YFe₂Sn₂ [I4/mmm, #139], same cell size and shape as YPd₂Sn₂; v2-sregTM; magnetization M: 1.01 μ_B/atom
KRhF₆ [R-3, #148], (10-10) in-plane biaxial strain of +1%; LDA; magnetization M: 0.25 μ_B/atom
Zn3PrBi2 [P-3m1], +3.6% biaxial strain in the (0001) plane, other dimensions held; r2SCAN; magnetization M: 0.42 μ_B/atom
Nb4Ti4Ru4Al3Ga [P-43m]; revTPSS; magnetization M: 0.45 μ_B/atom
lead iron tantalate [Pmm2, #25]; HSE12s (remark: not the ground state); magnetization M: 0.50 μ_B/atom
Fe₂Co₃ [R-3m, #166]; PBEsol; magnetization M: 2.07 μ_B/atom
CoCu₅ [P2/m, #10], same cell size and shape as AlCu₅; optB86b-vdW; magnetization M: 0.21 μ_B/atom
Zr₂Cr₂CN₃ [Imm2, #44], same cell size and shape as Zr₂Mo₂CN₃; r2SCAN; magnetization M: 0.35 μ_B/atom
CrCo₈ [I4/mmm, #139]; PBEsol (remark: doubtful); magnetization M: 0.94 μ_B/atom
Mg₂CuHg₃O₆ [C2/m, #12]; PBEsol; magnetization M: 0.08 μ_B/atom
neptunium tetrabromide [I4₁/amd, #141], (100) in-plane biaxial strain of +1.5%; optB86b-vdW+U+SOC; magnetization M: 0.40 μ_B/atom
InCr₄NiSe₈ [F-43m, #216]; HSE06 (remark: doubtful); magnetization M: 0.78 μ_B/atom
TiMnFePt [Pmmm, #47], under uniaxial strain of +2.4% in the [001] direction, other dimensions fixed; PBEsol; magnetization M: 1.12 μ_B/atom
Bi₂RuFeO₆ [P4/mmm, #123]; OFR2; magnetization M: 0.58 μ_B/atom
CaFeIrGe2 [F222], I-4m2 order; r2SCAN; magnetization M: 0.55 μ_B/atom
B2 plutonium monoselenide; BLYP; magnetization M: 2.99 μ_B/atom